DFT results

With HSE06, we obtain for Ag2Zn4AlGaSe8 in Amm2 a volume of 24.0 Å³ per atom.